* monoclinic BiCs2YSeS3 [No. 6]: r²SCAN directional harmonic mean hole mass ⟨1/mh*⟩⁻¹ 0.513 m_e
* monoclinic ordered Ga0.5Al0.5As0.75Sb0.25 [No. 5]: r²SCAN directional harmonic mean hole mass ⟨1/mh*⟩⁻¹ 0.180 m_e
* tetragonal YLaO2Te [No. 107]: LDA (VWN) directional harmonic mean hole mass ⟨1/mh*⟩⁻¹ 0.462 m_e
* rhombohedral LaCaAsTe [No. 160]: PBEsol directional harmonic mean hole mass ⟨1/mh*⟩⁻¹ 0.464 m_e, polycrystalline shear modulus in the Voigt-Reuss-Hill approximation 30.99 GPa, modulus of elasticity (Hill average) 77.53 GPa, elastic modulus C11 94.54 GPa, elastic modulus C12 28.40 GPa
* trigonal CaSr2Se3 [No. 164]: WC directional harmonic mean hole mass ⟨1/mh*⟩⁻¹ 0.403 m_e
* trigonal Sr3SeTe2 [No. 164]: r²SCAN directional harmonic mean hole mass ⟨1/mh*⟩⁻¹ 0.425 m_e
* tetragonal GaBiAg2Se4 [No. 82]: PBEsol directional harmonic mean hole mass ⟨1/mh*⟩⁻¹ 0.577 m_e
* tetragonal ordered KAl0.5Ga0.5Te2 [No. 121]: LDA directional harmonic mean hole mass ⟨1/mh*⟩⁻¹ 0.538 m_e, polycrystalline shear modulus in the Voigt-Reuss-Hill approximation 16.10 GPa, modulus of elasticity (Hill average) 39.84 GPa, elastic modulus C11 40.89 GPa, elastic modulus C12 16.87 GPa
* orthorhombic CdCaBaTe3 [No. 63]: LDA directional harmonic mean hole mass ⟨1/mh*⟩⁻¹ 0.373 m_e
* GaAlPSb [I212121]: PBEsol directional harmonic mean hole mass ⟨1/mh*⟩⁻¹ 0.164 m_e, polycrystalline shear modulus in the Voigt-Reuss-Hill approximation 37.32 GPa, modulus of elasticity (Hill average) 94.21 GPa, isotropic Poisson ratio (VRH) 0.262, HV (empirical estimate) 5.635 GPa
* orthorhombic BiMgCa2As [No. 36]: PBEsol directional harmonic mean hole mass ⟨1/mh*⟩⁻¹ 0.213 m_e, polycrystalline shear modulus in the Voigt-Reuss-Hill approximation 27.07 GPa, modulus of elasticity (Hill average) 66.50 GPa, isotropic Poisson ratio (VRH) 0.228, speed of sound (longitudinal, polycrystalline) 4.019 km/s
* tetragonal W2MgCaO8 [No. 82]: r²SCAN (remark: doubtful) directional harmonic mean hole mass ⟨1/mh*⟩⁻¹ 1.998 m_e